Q: What does HSE give for Ba$_{2}$Cu$_{2}$Cd$_{2}$Te$_{5}$ (P1, #1) (under 1.5 GPa pressure)?
A: The longest distance from Cd to its first shell of neighbours is 3.105 Å and the change in volume is -4.560 %.

Task: estimate the r²SCAN result for MgCd2Hg2Te5 (C2/m) (at 4 GPa).
Answer: longest distance from Cd to its first shell of neighbours 3.012 Å and change in volume -6.634 %

Q: What does r²SCAN give for Cd2Hg3ZnS6 (Cm) (at 2 GPa)?
A: The longest distance from Cd to its first shell of neighbours is 2.545 Å and the change in volume is -3.000 %.

Q: What does HSE give for Cd5SSeTe3 (Cm) (+4.5% biaxial strain in the (001) plane)?
A: The longest distance from Cd to its first shell of neighbours is 2.901 Å and the strain normal to the (001) plane is -6.108 %.

Q: What does r²SCAN give for CdZn$_{4}$O$_{5}$ (Immm, #71) ([010] axis strained uniaxially by +3%)?
A: The longest distance from Cd to its first shell of neighbours is 2.300 Å and the mean transverse strain is -0.979 %.

Task: estimate the GGA-PBEsol result for H$_{2}$CdF$_{4}$ (C2/m, #12) (under 5 GPa pressure).
Answer: longest distance from Cd to its first shell of neighbours 2.318 Å and change in volume -10.03 %

Task: estimate the r²SCAN result for CdHg$_{3}$MgSe$_{5}$ (Imm2, #44) (under 3 GPa pressure).
Answer: longest distance from Cd to its first shell of neighbours 2.613 Å and change in volume -5.141 %